First-principles data

When Ru(tmm)(CO)3 adsorbed on Al-terminated RuAl(100) precovered with 14.9 Al per nm² (1.61 nm² cell, tmm: trimethylenemethane) is calculated with rev-vdW-DF2 (remark: the surface itself rearranges; an adsorbed state may be short-lived; the layer is metastable), the shortest bond from adsorbate Ru to surface Al is 2.45 Å, the shortest bond from adsorbate C to surface Al is 1.98 Å, the shortest bond from adsorbate O to surface Al is 1.86 Å, the longest Ru-C bond length within the adsorbate is 2.43 Å, the longest C-C bond length within the adsorbate is 1.50 Å and the longest C-O bond length within the adsorbate is 1.47 Å.